Q: What does r²SCAN+rVV10 on r²SCAN geometries give for the recoil ejection of Cl from the surface of initially clean Cu(111) with 18.2 Cl atoms added per nm² (kick along the outward normal to the Cl atom, which has 2 Cl-Cu bonds to the surface and is outermost, 0.66 nm² cell at 0 K) (remark: the same calculation in r2SCAN missed its lab check on differences between elements' cohesive energies)?
A: The unrelaxed removal energy of neutral Cl (all atoms fixed) is 3.96 eV.

Task: estimate the RPBE on r²SCAN geometries result for the recoil ejection of HfF3 from the surface of rearranged form of bare monoclinic HfO2(001), then modified (O replaced by 2 F: 2.8 per nm²) (kick along the outward normal to the group HfF3 as a whole with ligands that it shared with its neighbours, which has 4 Hf-O and 3 F-Hf bonds to the surface and whose Hf lies 1.60 Å below the highest atom, 1.06 nm² cell at 0 K) (remark: not checked against measurements).
Answer: frozen-fragment dissociation energy for loss of neutral HfF3 13.06 eV

Task: estimate the RPBE on r²SCAN geometries result for the recoil ejection of AlF2 from the surface of fluorinated alpha-Al2O3 (0001) bearing 5.1 on-top F/nm² and 5.1 bridge-bonded F/nm² (kick along the outward normal to the group AlF2 as a whole with ligands that it shared with its neighbours, which has 2 Al-O and 2 F-Al bonds to the surface and whose Al lies 1.61 Å below the highest atom, 1.37 nm² cell at 0 K) (remark: not checked against measurements).
Answer: frozen-fragment dissociation energy for loss of neutral AlF2 9.08 eV

Task: estimate the PBEsol on r²SCAN geometries result for the recoil ejection of Si from the surface of bare C54-TiSi2(001) (kick 25° from the outward normal at a random open azimuth to the Si atom, which has 4 Si-Ti and 3 Si-Si bonds to the surface and is outermost, 1.57 nm² cell at 0 K) (remark: not checked against measurements).
Answer: unrelaxed removal energy of neutral Si (all atoms fixed) 6.12 eV

Q: What does HSE06 on r²SCAN geometries give for the recoil ejection of SiBr from the surface of Br-terminated Si(100)-(2×1) (one Br per dimer atom) (kick along the outward normal to the group SiBr as a whole, which has 3 Si-Si bonds to the surface and whose Si lies 2.10 Å below the highest atom, 1.18 nm² cell at 0 K) (remark: the same calculation in r2SCAN missed its lab check on differences between elements' cohesive energies)?
A: The frozen-fragment dissociation energy for loss of neutral SiBr is 6.19 eV.

Q: What does DFT (r2SCAN) give for the recoil ejection of TiO from the surface of TiN(100) after 11.2 per nm² N-to-2 O replacements on the bare surface (kick along the outward normal to the group TiO as a whole with ligands that it shared with its neighbours, which has 4 Ti-O and 2 O-Ti bonds to the surface and whose Ti lies 0.44 Å below the highest atom, 0.71 nm² cell at 0 K) (remark: not checked against measurements)?
A: The frozen-fragment dissociation energy for loss of neutral TiO is 11.25 eV.

Q: What does r²SCAN+rVV10 on r²SCAN geometries give for the recoil ejection of In from the surface of bare bixbyite In2O3(111) (kick 25° from the outward normal at a random open azimuth to the In atom, which has 5 In-O bonds to the surface and lies 0.87 Å below the highest atom, 1.78 nm² cell at 0 K) (remark: not checked against measurements)?
A: The unrelaxed removal energy of neutral In (all atoms fixed) is 12.22 eV.

Q: What does RPBE on r²SCAN geometries give for the recoil ejection of H2O from the surface of initially bare amorphous InGaZnO4, then modified (added HF: 7.7 per nm²) (kick along the outward normal to the group H2O as a whole, which has 1 O-Zn bond to the surface and whose O lies 0.65 Å below the highest atom, 1.16 nm² cell at 0 K) (remark: not checked against measurements; a learned potential made the glass)?
A: The frozen-fragment dissociation energy for loss of neutral H2O is 1.00 eV.

Q: What does RPBE on r²SCAN geometries give for the recoil ejection of Si(OH) from the surface of Si0.5Ge0.5(100) with each dimer's Si capped by OH and its Ge by H, in an anti-aligned (alternating-side) pattern along the row (kick along the outward normal to the group Si(OH) as a whole, which has 2 Si-Ge and 1 Si-Si bonds to the surface and whose Si lies 2.13 Å below the highest atom, 1.22 nm² cell at 0 K) (remark: not checked against measurements)?
A: The frozen-fragment dissociation energy for loss of neutral Si(OH) is 5.09 eV.

Task: estimate the r²SCAN+rVV10 on r²SCAN geometries result for the recoil ejection of MoF3 from the surface of initially clean Mo(100) with 15.2 F atoms added per nm² (kick along the outward normal to the group MoF3 as a whole with ligands that it shared with its neighbours, which has 9 Mo-Mo and 3 F-Mo bonds to the surface and whose Mo lies 1.35 Å below the highest atom, 0.79 nm² cell at 0 K) (remark: the same calculation in r2SCAN missed its lab check on differences between elements' cohesive energies).
Answer: frozen-fragment dissociation energy for loss of neutral MoF3 9.20 eV

Q: What does PBEsol on r²SCAN geometries give for the recoil ejection of F from the surface of initially clean Al(111) with 4.8 F atoms added per nm² (kick along the outward normal to the F atom, which has 1 F-Al bond to the surface and is outermost, 0.83 nm² cell at 0 K) (remark: the same calculation in r2SCAN missed its lab check on differences between elements' cohesive energies)?
A: The unrelaxed removal energy of neutral F (all atoms fixed) is 7.27 eV.

Task: estimate the r²SCAN+rVV10 on r²SCAN geometries result for the recoil ejection of SiF from the surface of β-Si3N4(0001) with 6.0 NH2 and 6.0 NH per nm², then modified (NH2 replaced by F: 0.7 per nm²) (kick along the outward normal to the group SiF as a whole, which has 3 Si-N bonds to the surface and whose Si lies 2.32 Å below the highest atom, 1.50 nm² cell at 0 K) (remark: not checked against measurements).
Answer: frozen-fragment dissociation energy for loss of neutral SiF 13.41 eV